Computed values

## MoTi2V2C5 (R3m), neutral C monovacancy (site 2 of 5), relative to the pure elements, supercell of 40 atoms
HSE06 results
remark: doubtful: it includes the strain energy of another functional's geometry
defect formation energy: -0.3 eV

## Al2CdS3Se (P1), neutral Cd antisite on the Al site (site 1 of 2), relative to the pure elements, supercell of 35 atoms
HSE06 results
remark: doubtful: it includes the strain energy of another functional's geometry
defect formation energy: 3.2 eV

## Pd5YTe (P4/mmm), neutral Y self-interstitial, relative to the pure elements, supercell of 28 atoms
HSE06 results
remark: doubtful: it includes the strain energy of another functional's geometry
defect formation energy: -0.8 eV

## Mg4RbSb3 (R-3m), neutral Sb monovacancy (4-fold site), relative to the pure elements, supercell of 32 atoms
PBEsol results
defect formation energy: 2.5 eV

## In3Sc4YN8 (C2/m), neutral N monovacancy (next to 2 In and 4 Sc), relative to the pure elements, supercell of 32 atoms
HSE06 results
remark: doubtful: it includes the strain energy of another functional's geometry
defect formation energy: 3.0 eV

## BiAu5Mg (P4/mmm), neutral Au antisite on the Bi site, relative to the pure elements, supercell of 28 atoms
r2SCAN results
defect formation energy: 0.3 eV

## ZrSc2YSb2 (I4mm), neutral Sb monovacancy (next to 4 Sc, 4 Y and 1 Zr), relative to the pure elements, supercell of 30 atoms
PET-OMat-S (machine-learned potential) results
defect formation energy: 3.8 eV

## Pt3MnO6 (Cmmm), neutral O monovacancy (3-fold site), relative to the pure elements, supercell of 30 atoms
PBEsol results
remark: not the ground state
defect formation energy: 2.2 eV

## CoCrV2 (P4/mmm), neutral Co antisite on the Cr site, relative to the pure elements, supercell of 32 atoms
PBEsol results
defect formation energy: 0.1 eV

## BiAg5Sc6 (Immm), neutral Ag monovacancy (site 1 of 3), relative to the pure elements, supercell of 24 atoms
r2SCAN+SOC results
remark: doubtful: it includes the strain energy of another functional's geometry
defect formation energy: 1.2 eV

## Ni13Cr2 (P-1), neutral Ni monovacancy (site 5 of 7), 30-atom host supercell, Ni-rich regime
PBEsol results
remark: doubtful: the cells may be in different spin or electronic states, so their differences needn't come from the stated change
defect formation energy: 1.9 eV

## Co4PtNi (P6/mmm), neutral Pt vacancy, 36-atom cell, from the pure elements
r2SCAN results
remark: doubtful: a reported test of magnetic order or of stability may not show what is said of it
defect formation energy: 1.8 eV

## PdNi3In6 (P3m1), neutral C interstitial, 30-atom cell, from the pure elements
PBEsol results
remark: doubtful
defect formation energy: 3.5 eV

## Ga3ZnTi12 (P4/mmm), neutral Ti monovacancy (site 2 of 5), relative to the pure elements, supercell of 32 atoms
HSE06 results
remark: doubtful: it includes the strain energy of another functional's geometry
defect formation energy: 1.7 eV

## Pb3SeTe2 (P-1), neutral Te monovacancy (site 2 of 3), relative to the pure elements, supercell of 24 atoms
HSE06 results
remark: doubtful: it includes the strain energy of another functional's geometry
defect formation energy: 2.3 eV

## In7PAs4Sb2 (P1), neutral Sb vacancy (site 2 of 2), 28-atom cell, from the pure elements
rMS-RPBEl results
remark: doubtful: it includes the strain energy of another functional's geometry
defect formation energy: 2.0 eV